Simulation summary

Calculations on La2RuSiAs [P4/nmm] with r²SCAN yield an enthalpy of formation of -1.2 eV/atom.

With r²SCAN, we obtain for Sr2ZnBeO4 [I-4] an enthalpy of formation of -2.5 eV/atom.

With r²SCAN, we obtain for Ni13Bi3As12 [R-3m] an enthalpy of formation of -0.2 eV/atom.

Calculations on PtCdSi [P4/nmm] with r²SCAN yield an enthalpy of formation of -0.5 eV/atom.